Within DFT (r2SCAN), CoNi intermetallic (space group #51) is found to have an average partial charge on cobalt by Bader partitioning of 0.15 e and an average partial charge on nickel by Bader partitioning of -0.15 e.
Within r2SCAN+rVV10, KGaSb (potassium gallium antimonide) (space group #59) is found to have an average partial charge on potassium by Bader partitioning of 0.76 e, an average partial charge on gallium by Bader partitioning of 0.09 e and an average partial charge on antimony by Bader partitioning of -0.85 e.
Within DFT (r2SCAN), La2NiAl intermetallic (space group #160) is found to have an average partial charge on lanthanum by Bader partitioning of 0.86 e, an average partial charge on nickel by Bader partitioning of -1.67 e and an average partial charge on aluminum by Bader partitioning of -0.05 e.
BiMnS2Br (space group C2/m) was studied in DFT (r2SCAN), where its average partial charge on bismuth by Bader partitioning equals 1.36 e, its average partial charge on manganese by Bader partitioning equals 1.31 e, its average partial charge on sulfur by Bader partitioning equals -0.99 e and its average partial charge on bromine by Bader partitioning equals -0.68 e.
YAu2Ga2 intermetallic (space group #129) was studied in DFT (r2SCAN), where its average partial charge on yttrium by Bader partitioning equals 1.80 e, its average partial charge on gold by Bader partitioning equals -1.22 e and its average partial charge on gallium by Bader partitioning equals 0.32 e.
Within DFT (r2SCAN), BaLa2FeN4 (barium lanthanum iron nitride) (space group #63) is found to have an average partial charge on barium by Bader partitioning of 1.39 e, an average partial charge on lanthanum by Bader partitioning of 1.83 e, an average partial charge on iron by Bader partitioning of 1.27 e and an average partial charge on nitrogen by Bader partitioning of -1.58 e.
Na2MgHfS4 (space group P2/m) was studied in DFT (r2SCAN), where its average partial charge on sodium by Bader partitioning equals 0.86 e, its average partial charge on magnesium by Bader partitioning equals 1.71 e, its average partial charge on hafnium by Bader partitioning equals 2.29 e and its average partial charge on sulfur by Bader partitioning equals -1.43 e.
C12H12N2O5S (space group P-1) was studied in r2SCAN+rVV10, where its average partial charge on carbon by Bader partitioning equals 0.17 e, its average partial charge on hydrogen by Bader partitioning equals 0.28 e, its average partial charge on oxygen by Bader partitioning equals -1.37 e, its average partial charge on nitrogen by Bader partitioning equals -1.30 e and its average partial charge on sulfur by Bader partitioning equals 4.05 e.
Within r2SCAN+rVV10, ZnAlSn2As4 (zinc aluminum tin arsenide) (space group #121) is found to have an average partial charge on zinc by Bader partitioning of 0.59 e, an average partial charge on aluminum by Bader partitioning of 2.04 e, an average partial charge on tin by Bader partitioning of 0.75 e and an average partial charge on arsenic by Bader partitioning of -1.03 e.
ScNbW4 intermetallic (space group #216) was studied in DFT (r2SCAN), where its average partial charge on scandium by Bader partitioning equals 1.60 e, its average partial charge on niobium by Bader partitioning equals 0.94 e and its average partial charge on tungsten by Bader partitioning equals -0.63 e.
Within r2SCAN+U, Sr3CaMn3TiO12 (space group #28) is found to have an average partial charge on strontium by Bader partitioning of 1.62 e, an average partial charge on calcium by Bader partitioning of 1.63 e, an average partial charge on manganese by Bader partitioning of 2.02 e, an average partial charge on titanium by Bader partitioning of 2.37 e and an average partial charge on oxygen by Bader partitioning of -1.24 e.
Within DFT (r2SCAN), Mg2NiAs2 (magnesium nickel arsenide) (space group #194) is found to have an average partial charge on magnesium by Bader partitioning of 1.65 e, an average partial charge on nickel by Bader partitioning of -0.32 e and an average partial charge on arsenic by Bader partitioning of -1.49 e.
Within DFT (r2SCAN), Ca5Cu4 intermetallic (space group #14) is found to have an average partial charge on calcium by Bader partitioning of 1.28 e and an average partial charge on copper by Bader partitioning of -1.60 e.
Sr5Pd2Ag intermetallic (space group #140) was studied in DFT (r2SCAN), where its average partial charge on strontium by Bader partitioning equals 1.16 e, its average partial charge on palladium by Bader partitioning equals -1.82 e and its average partial charge on silver by Bader partitioning equals -2.07 e.
Ca2Pd3Pt intermetallic (space group #166) was studied in DFT (r2SCAN), where its average partial charge on calcium by Bader partitioning equals 1.39 e, its average partial charge on palladium by Bader partitioning equals -0.60 e and its average partial charge on platinum by Bader partitioning equals -0.98 e.
Within r2SCAN+rVV10, AgInTe2 (silver indium telluride) (space group #115) is found to have an average partial charge on silver by Bader partitioning of 0.13 e, an average partial charge on indium by Bader partitioning of 0.84 e and an average partial charge on tellurium by Bader partitioning of -0.49 e.
Within DFT (r2SCAN), Zr5Si3Sb (space group #193) is found to have an average partial charge on zirconium by Bader partitioning of 1.22 e, an average partial charge on silicon by Bader partitioning of -1.69 e and an average partial charge on antimony by Bader partitioning of -0.99 e.
Ba6Au3P (barium gold phosphide) (space group #14) was studied in DFT (r2SCAN), where its average partial charge on barium by Bader partitioning equals 1.12 e, its average partial charge on gold by Bader partitioning equals -1.59 e and its average partial charge on phosphorus by Bader partitioning equals -1.94 e.
Ag2Zn9Al (space group P4/mmm) was studied in DFT (r2SCAN), where its average partial charge on silver by Bader partitioning equals -0.34 e, its average partial charge on zinc by Bader partitioning equals -0.02 e and its average partial charge on aluminum by Bader partitioning equals 0.82 e.
Within DFT (r2SCAN), Co3NiSb12 (cobalt nickel antimonide) (space group #148) is found to have an average partial charge on cobalt by Bader partitioning of -0.23 e, an average partial charge on nickel by Bader partitioning of -0.26 e and an average partial charge on antimony by Bader partitioning of 0.08 e.
La4CoIn12 intermetallic (space group #229) was studied in DFT (r2SCAN), where its average partial charge on lanthanum by Bader partitioning equals 1.26 e, its average partial charge on cobalt by Bader partitioning equals -0.41 e and its average partial charge on indium by Bader partitioning equals -0.39 e.
Within DFT (r2SCAN), LaPtAlGe2 (lanthanum platinum aluminum germanide) (space group #107) is found to have an average partial charge on lanthanum by Bader partitioning of 1.59 e, an average partial charge on platinum by Bader partitioning of -1.74 e, an average partial charge on aluminum by Bader partitioning of 1.44 e and an average partial charge on germanium by Bader partitioning of -0.64 e.
Within DFT (r2SCAN), BaPtRhO6 (barium platinum rhodium oxide) (space group #149) is found to have an average partial charge on barium by Bader partitioning of 1.71 e, an average partial charge on platinum by Bader partitioning of 1.81 e, an average partial charge on rhodium by Bader partitioning of 1.84 e and an average partial charge on oxygen by Bader partitioning of -0.89 e.
Within DFT (r2SCAN), TiTaCrIr (space group F-43m) is found to have an average partial charge on titanium by Bader partitioning of 1.42 e, an average partial charge on tantalum by Bader partitioning of 1.01 e, an average partial charge on chromium by Bader partitioning of -0.10 e and an average partial charge on iridium by Bader partitioning of -2.33 e.